According to hybrid DFT (HSE06), the N_i–Sn_Si center in diamond cubic silicon (total magnetic moment 0 μB for q = +1 and 1 μB for q = 0) (remark: such values missed their lab check) has a photoluminescence linewidth at 0 K for recombination of a conduction-band electron with the defect in charge state +1 of 0.11 eV and a full width at half maximum of the emission band at 0 K for hole capture at charge 0 of 0.11 eV. According to DD-r²SCAN, the Ti_Hf–F_O center in m-hafnium dioxide (3-coordinate O site, mean O–Hf bond length 2.08 Å, spin-only moments 1 μB (charge 0) and 2 μB (charge -1)) (remark: the host also self-traps holes; such values missed their lab check) has a full width at half maximum of the emission band at 0 K for hole capture at charge -1 of 0.59 eV. At the DFT (r2SCAN) level, the point defect Pt_Si in 3C-silicon carbide (F-43m, no. 216) (total magnetic moment 1 μB for q = +1 and 2 μB for q = 0) (remark: the spin is unsure; such values missed their lab check) shows a full width at half maximum of the emission band at 0 K for hole capture at charge 0 of 0.32 eV. At the HISS level, the point defect Fe_i in ZB gallium(III) arsenide (M_tot = 4 μ_B at q = +2, M_tot = 3 μ_B at q = +1, metastable state at q = +2) (remark: such values missed their lab check) shows a photoluminescence linewidth at 0 K for recombination of a conduction-band electron with the defect in charge state +2 of 0.12 eV. According to DFT (r2SCAN), the V_O–Ga_Hf center in HZO (Pc, no. 7) (O site, CN = 2 Hf + 1 Zr, ⟨d⟩ = 2.11 Å, M = 1 μB (q = -2) and 0 μB (q = -3)) (remark: it has rearranged away from the named sites; the host also self-traps holes; such values missed their lab check) has a full width at half maximum of the emission band at 0 K for hole capture at charge -3 of 0.44 eV. According to DFT (r2SCAN), the point defect Pd_Al in wurtzite aluminum nitride (total magnetic moment 1 μB for q = +2 and 2 μB for q = +1) (remark: one charge would lose its carrier to a band; such values missed their lab check) has a photoluminescence linewidth at 0 K for recombination of a conduction-band electron with the defect in charge state +2 of 0.47 eV. According to hybrid DFT (HSE06), the Ge_Ga–Fe_Ga center in wurtzite gallium(III) nitride (P6_3mc, no. 186) (total magnetic moment 5 μB for q = +1 and 4 μB for q = 0) (remark: such values missed their lab check) has a full width at half maximum of the emission band at 0 K for hole capture at charge 0 of 0.46 eV. At the DD-r²SCAN level, the point defect N_O in sapphire (aluminium oxide) (total magnetic moment 1 μB for q = +4 and 0 μB for q = +3) (remark: it has rearranged away from the named sites; the same atoms are lower as another defect; an unsure charge correction; such values missed their lab check) shows a photoluminescence linewidth at 0 K for recombination of a conduction-band electron with the defect in charge state +4 of 0.87 eV. At the DD-r²SCAN level, the point defect Ga_P in zinc-blende gallium(III) phosphide (total magnetic moment 1 μB for q = -1 and 0 μB for q = -2) (remark: such values missed their lab check) shows a photoluminescence linewidth at 0 K for recombination of a conduction-band electron with the defect in charge state -1 of 0.20 eV and a full width at half maximum of the emission band at 0 K for hole capture at charge -2 of 0.17 eV.